Calculated properties

trigonal LiFeIn2O5 (P3m1) by r2SCAN+U -> maximum atomic magnetic moment μ_max 3.79 μB, magnetisation μ0M 0.00 T, energetic preference for ferromagnetism over the lowest-lying alternative ordering -225 meV per magnetic atom
cubic ZrVCoAl (F-43m) by DFT (PBE) -> formation enthalpy -0.27 eV/atom
CoNiAl2 (P4/mmm) by DFT (r2SCAN) -> magnetic moment per atom 0.30 μB per atom
tetragonal CdBe3Te4 (I-42m) by DFT (PBE) -> magnetic moment per atom 0.00 μB per atom
MoReB (Fmmm), (131) surface by DFT (r2SCAN) -> surface energy γ 3.00 J/m2
ZrNBr (Pmmn) by hybrid DFT (HSE06) -> computed bandgap 2.86 eV
NaAgTe (F-43m) by HSEsol -> mean atomic volume 26.3 Å³/atom
tetragonal RbMoO(PO4)Cl (P4/nmm) by DFT (r2SCAN) -> formation enthalpy -2.24 eV/atom
trigonal Ba3SrBi2O9 (P-3m1) by DFT (r2SCAN) (remark: the crystal is unstable) -> reaction energy for O2 evolution 1.55 eV per molecule
tetragonal LiCrVO6 (I-4) by the learned potential PET-OMATPES, at its own relaxed structure and not DFT's -> MLIP-relaxed volume 21.68 Å³/atom, formation energy after relaxation with a machine-learned potential only -2.072 eV/atom, MLIP E_hull (MLIP-relaxed structure) 76 meV per atom
orthorhombic Ra3BiO3Br3 (Pnma), gap: HSE06 by the Bethe-Salpeter equation (on r2SCAN's bands, from HSE06's gap) -> optical gap (first bright exciton, based on the HSE06 fundamental gap) 3.91 eV
triclinic BaB2O4 (P-1) by DFT (r2SCAN) -> magnetic moment per atom 0.00 μB per atom
rhombohedral Ca2FeTaO6 (R-3) by the learned potential PET-OMATPES, at its own relaxed structure and not DFT's -> volume after relaxation with a machine learning potential 11.38 Å³/atom, formation energy from a machine learning potential at its own optimized geometries -2.923 eV/atom, ΔE_MLIP vs. competing phases (all phases MLIP-relaxed) 17 meV per atom
rhombohedral ScTiN2 (R-3m) by DFT (r2SCAN) -> mean atomic volume 10.3 Å³/atom
monoclinic Rb2MnO3 (C2/c) by r2SCAN+U -> density 4.34 g cm⁻³, E_compound − E_competing phases 75 meV per atom
CsAgCdO2 (P2/c) by r2SCAN+rVV10 -> density 6.17 g cm⁻³, E_compound − E_competing phases 66 meV per atom, cohesive energy Ec 3.19 eV/atom
orthorhombic ordered PbGe0.5Si0.5O3 (Pmn21) by DFT (r2SCAN) -> density 6.43 g cm⁻³, E_compound − E_competing phases 38 meV per atom, cohesive energy Ec 5.09 eV/atom
tetragonal CaIr4Zn2As2 (I4/mmm) by DFT (r2SCAN) -> mean atomic volume 16.1 Å³/atom
tetragonal NaTlW2O8 (I-4) by DFT (r2SCAN) -> formation enthalpy -1.98 eV/atom
tetragonal LiFe2F6 (P42/mnm) by DFT (r2SCAN) -> density 3.92 g cm⁻³, E_compound − E_competing phases -23 meV per atom, cohesive energy Ec 4.51 eV/atom
Cs3N2Br9 (Cm) by DFT (r2SCAN) -> density 3.32 g cm⁻³, E_compound − E_competing phases 45 meV per atom, cohesive energy Ec 2.59 eV/atom
trigonal Cs2LiRuBr6 (P-3m1) by r2SCAN+rVV10 -> maximum atomic magnetic moment μ_max 0.78 μB, magnetisation μ0M 0.00 T
trigonal Co2AlSi2 (P-3m1) by DFT (PBE) -> mean atomic volume 12.4 Å³/atom
orthorhombic SnVCl4 (I212121) by PBE+U -> formation enthalpy -1.39 eV/atom